First-principles data

Calculations on thermal ALD of molybdenum films on Mo(110) from MoI4, with HCOOH as the second reactant (doses: 10 Pa for 2 s then 100 Pa for 10 s, with 5 s purges) with a mean-field microkinetic model on optB88-vdW//rev-vdW-DF2 (worse than guessing on published processes) (remark: this model missed its lab check; saturation is unsure, as dense layers rebuild the surface; no growth of Mo, with solid MoI2 favoured; that may be false, as this functional puts deposition too far uphill; not yet steady) yield a net Mo growth per cycle (100 °C) of 0.00 atoms/nm².